Computed values

[HSE06-D3(BJ)//r²SCAN+rVV10] Cl-Si(100) surface (2×1, 1 Cl on each dimer atom), etch step ClF3(g) → ClF (near the surface, with no covalent bond to it) + F (held as an anion, near the surface but with no covalent bond to it) + F (on the site's own Si), with the surface's Si-Si parted (the first reaction of ClF3 near the Si-Si dimer bond of (*Si)2(*SiCl)SiCl), 1.18 nm² cell (remark: its k-points omit Γ, so the gap may be too wide): calculated gap of the thin slab with its surface states (before the step) = 1.95 eV, highest occupied level of the slab (before the step, relative to vacuum) = -6.55 eV, lowest unoccupied level of the slab (before the step, relative to vacuum) = -4.60 eV, calculated gap of the thin slab with its surface states (at the transition state) = 0.92 eV
[r²SCAN+rVV10] α-cristobalite SiO2(101) slab bearing 4.9 single silanols (≡Si-OH) per square nanometer of surface, band of the Si-O stretch of OH bonded to Si and Sn (one mode per cell) at the reacting site after the step Sn-O-H* + HfCl4 → Sn-O-HfCl3* + HCl (earlier: SnCl4 binds at O-H and loses Cl as HCl, then H2O replaces the grafted group's Cl with OH, releasing HCl (three times)), 1.6 nm² cell (remark: such values missed their lab check in r2SCAN+rVV10; the product may have lower forms; less sure, as it couples to atoms that were held): harmonic wavenumber = 804 cm-1, harmonic wavenumber with D in place of H = 787 cm-1
[hybrid DFT (HSE06)] rhombohedral LaAlO3 (No. 167), substitutional vanadium on the aluminum site, net spin 1 μB at charge +1 and 2 μB at charge 0 (remark: such barriers missed their lab check, and real ones can be far lower): classical capture barrier from the configuration-coordinate curves (electron capture at charge +1) = 0.71 eV, Marcus capture barrier (electron capture at charge +1) = 0.72 eV, Marcus capture barrier (hole capture at charge 0) = 0.69 eV
[HSE06 on r²SCAN geometries] non-crystalline In-Zn oxide of metal composition In:Zn = 1:1, O atom (bonded to 1 In and 3 Zn; to 1 In and 2 Zn without the defect; 3.02 Å from the defect) at an O vacancy (charge 0; the missing O was bonded to 1 In and 3 Zn; nearest metals In at 1.5 Å, Zn at 1.9 Å, Zn at 2.2 Å, Zn at 2.9 Å and Zn at 3.3 Å) (remark: such values missed their lab check; a learned potential made the glass): quadrupole coupling C_Q of ¹⁷O = -3.44 MHz
[r²SCAN+rVV10] monolayer SnSiTe2 in the SnS structure, Si and Te on top, Sn and Te at the bottom, uniform polarization reversal at fixed lattice, s is the path length over all atoms (remark: not checked against measurements): energy relative to the start at s = 0.88 Å = 99.7 meV per 4-atom cell, energy relative to the start at s = 1.04 Å = 24.6 meV per 4-atom cell, energy relative to the start at s = 1.16 Å = 0.0 meV per 4-atom cell
[DFT (r2SCAN)] amorphous In-Ga oxide (In:Ga = 1:2), O atom (bonded to 3 Ga; 2.63 Å from the defect) at an O vacancy holding one H (charge -1; as H on metal; the missing O was bonded to 2 In and 1 Ga; nearest metals In at 1.9 Å, In at 1.9 Å, Ga at 1.9 Å, In at 3.3 Å and Ga at 3.5 Å) (remark: such values missed their lab check; a learned potential made the glass; metals trap two of the electrons, and in HSE06 such forms are almost never as stable as charge +1): quadrupole coupling C_Q of ¹⁷O = 4.87 MHz, field-gradient asymmetry η = 0.34
[a mean-field microkinetic model on r²SCAN+rVV10//rev-vdW-DF2 (worse than guessing on published processes)] Ir growth on Ir(211) by thermal ALD with alternating pulses of Ir(C2H4)2(acac) and HCOOH, doses: 10 Pa for 2 s then 100 Pa for 10 s, with 5 s purges, acac: acetylacetonate (remark: this model missed its lab check; every site acts as a step edge in the model; the model has no sink for the precursor's carbon, so any that stays limits growth): lowest temperature of the ALD window (scanned from 50 to 400 °C) = 350 °C
[r²SCAN molecular dynamics] GaN (No. 186), primary knock-on gallium atom, wurtzite structure, bonded to 4 N, 192-atom cell at 0 K, kicked along [0.78 0.11 -0.89 -1], 52° from pointing at a bonded neighbour, on a line that passes 1.1 Å from the Ga atom 4.4 Å ahead (remark: not checked against measurements): threshold displacement energy (for any lasting damage) = 28.4 eV, threshold displacement energy (for a Frenkel pair, not necessarily of the struck atom) = 28.4 eV
[rev-vdW-DF2] (NH2 + H)/AlN(10-10) at full coverage (one NH2 atop each surface Al, one H atop each surface N), band of the wag of NH2 bonded to Al (mixed with the torsion of NH2 bonded to Al; 5 modes per cell) at the reacting site before the step N-H* + HfCl4 → N-HfCl3* + HCl, 0.9 nm² cell (remark: not checked against measurements): infrared intensity (per cell, field normal to the surface) = 1.0 km/mol
[r²SCAN+rVV10] wurtzite ZnS with Ca on 16.7% of the cation sites, stress-free, one quasi-random Zn40Ca8S48 cell, lowest unconstrained path found for polarization reversal in 48 formula units: volume per cation site (at the transition state) = 42.08 Å³, c/a ratio (at the transition state) = 1.555, calculated band gap (at the transition state) = 2.5 eV
[r²SCAN with a full core hole] amorphous InGaZnO4 (cooled at 270 K/ps), O atom (neighbours Zn at 2.09 Å (which has 4 O), In at 2.11 Å (5 O), In at 2.19 Å (6 O), In at 2.22 Å (5 O); 2.65 Å from the defect) at an O vacancy (charge 0; the missing O was bonded to 2 In and 1 Ga; nearest metals Ga at 1.7 Å, In at 2.0 Å, In at 2.5 Å, Zn at 2.9 Å and In at 3.0 Å) (remark: such values missed their lab check; a learned potential made the glass): shift of the onset of the O K-edge absorption (relative to the same atom without the defect) = -0.55 eV, shift of the centroid of the O K-edge absorption (relative to the same atom without the defect) = -0.24 eV
[r²SCAN ΔSCF] amorphous In-Zn oxide (In:Zn = 2:1), Zn atom (with a share of the trapped electrons; neighbours O at 1.94, 1.94 and 2.29 Å; nearest metal In at 2.72 Å; 2.82 Å from the defect) at an O vacancy holding one H (charge -1; as H on metal; the missing O was bonded to 4 In; nearest metals In at 1.7 Å, In at 2.4 Å, In at 2.5 Å, In at 2.5 Å and Zn at 2.8 Å) (remark: not checked against measurements; a learned potential made the glass; it may ionize in a larger cell; metals trap two of the electrons, and in HSE06 such forms are almost never as stable as charge +1; includes a lasting rearrangement of the glass; without the cell's charged background, about 0.2 eV higher per unit of positive charge): core-level Zn 2p binding-energy shift (relative to its element's mean in the defect-free film) = 0.31 eV
[DFT (PBEsol)] an α-In2Se3-type monolayer of Ga2SeTe2 (Te-Ga-Se-Ga-Te from the bottom), in a form with both metals fourfold, on its own relaxed lattice (remark: not checked against measurements; the gap closes away from the polar form, so it's sensitive to the k-mesh): energy relative to the polar form = -40.98 meV per 5-atom cell
[hybrid DFT (HSE06)] hexagonal CdSe, substitutional tellurium on the selenium site, with the pure elements as reservoirs (remark: not checked against measurements): formation energy with Fermi level in mid gap = 0.53 eV, most stable charge with Fermi level in mid gap = 0.00 e, formation energy with Fermi level at valence band top (charge 0) = 0.53 eV
[r²SCAN ΔSCF on r²SCAN+rVV10 geometries] monoclinic HfO2(-111) chlorinated to 2.3 terminal and 6.9 bridging Cl per nm², O atom (bonded to C, and to Hf of the surface) of intact adsorbed HCOOH, coverage 0.76 per nm² (remark: its lab check passed, but had no case like this): core-level O 1s binding energy (from the vacuum level of the adsorbate-free surface, calibrated to one measured line) = 538.96 eV, core-level O 1s binding-energy shift (relative to the substrate's own line) = 1.91 eV, initial-state part of the O 1s shift (relative to the substrate's own line) = 0.66 eV, final-state (screening) part of the O 1s shift (relative to the substrate's own line) = 1.25 eV
[RPBE on r²SCAN geometries] TaB2 (P6/mmm), Na migration by the vacancy mechanism, on Ta's site, paired with a vacancy of Ta (remark: not checked against measurements; a structure wasn't relaxed in its final electronic state): solute-vacancy binding energy (positive if they attract) = 0.00 eV
[DD-PBE0 on HSE06 geometries] HfZrO4 (No. 7), substitutional tungsten on the hafnium site adjacent to a zirconium vacancy, polar orthorhombic phase, Hf and Zr in alternate (001) planes, charge -3, spin 1/2, about C1 symmetry, nucleus: O with 1 W at 2.06 Å, 1 Hf at 2.07 Å and 1 Zr at 2.16 Å, 2.06 Å from the atom with the most spin: isotropic ¹⁷O hyperfine coupling a = -2.54 MHz, axial ¹⁷O hyperfine coupling b (A∥ = a + 2b) = -5.25 MHz, quadrupole coupling eQVzz/h of ¹⁷O = 2.81 MHz, net spin on the atom (in its Voronoi cell) = 0.044 electrons
[DFT (r2SCAN)] AlP (F-43m), in shear on (111) along [-1-12], other stresses relaxed (remark: on a k-mesh that may miss the band edges): calculated band gap (at 17.5% shear strain) = 0.92 eV, calculated band gap (at 21% shear strain) = 0.66 eV, calculated band gap (at 24.5% shear strain) = 0.40 eV
[PBEsol on r²SCAN geometries] HfC (No. 225), Si impurity, rich limits set by the pure elements or spontaneous vacancies, ignoring other compounds (remark: the same calculation in r2SCAN missed its lab check; this route is in doubt): equilibrium activation energy of diffusion by Hf vacancies, from its most stable site (Hf-rich) = 13.37 eV, equilibrium activation energy of diffusion by Hf vacancies, from its most stable site (C-rich) = 9.71 eV
[r²SCAN+rVV10] polar Pca2₁ Hf0.5Zr0.5O2 containing Al on 12.5% of cation sites together with compensating O-site vacancies on 3.12% of O sites, clamped to the polar phase's (111) plane at 0% biaxial strain, in its own lowest orientation, one quasi-random Hf14Zr14Al4O62 cell (remark: the best-oriented polar phase is strongly distorted): volume per cation site = 32.84 Å³, mean in-plane stress (positive if tensile) = -0.3 GPa
[ωB97X-D3(BJ)] product adduct in the gas-phase ligand-exchange reaction of MoCl5 with Al(C2H5)3 to give Mo(C2H5)Cl4 and Al(C2H5)2Cl, doublet: Mo-Cl distance (bond that the reaction breaks) = 2.59 Å, Mo-Cl Mayer bond order (bond that the reaction breaks) = 0.56, Al-C distance (bond that the reaction breaks) = 3.47 Å, Al-C Mayer bond order (bond that the reaction breaks) = 0.00, Mo-C distance (bond that the reaction forms) = 2.10 Å, Mo-C Mayer bond order (bond that the reaction forms) = 1.09
[ωB97X-D3(BJ)] transition state of the gas-phase abstraction Cu(iPr-amd) + NH2 → Cu(CH3CH(CH3)NC(CH3)NC(CH3)CH3) + NH3, doublet path; iPr-amd: N,N'-diisopropylacetamidinate: C-H distance (breaking bond) = 1.23 Å, C-H Mayer bond order (breaking bond) = 0.61, N-H distance (forming bond) = 1.65 Å, N-H Mayer bond order (forming bond) = 0.28
[DFT (r2SCAN)] amorphous Ga-Zn oxide (Ga:Zn = 5:1), O atom (bonded to 2 Ga and 1 Zn; 3.16 Å from the defect) at an O vacancy holding one H (charge -1; as H on metal; the missing O was bonded to 3 Ga; nearest metals Ga at 1.6 Å, Ga at 1.7 Å, Ga at 2.1 Å, Ga at 3.2 Å and Ga at 3.6 Å) (remark: such values missed their lab check; a learned potential made the glass; metals trap two of the electrons): quadrupole coupling C_Q of ¹⁷O = 4.43 MHz, field-gradient asymmetry η = 0.34
[TASK] Au on Si's site with added H near the interface of SiO2 on Si0.75Ge0.25(001) strained to Si, 3.6 Å into the Si0.75Ge0.25 from interface 1 (remark: one site in one model; one charge is only metastable; not checked against measurements): transition level above valence band of Si0.75Ge0.25 (+1/0) = -0.35 eV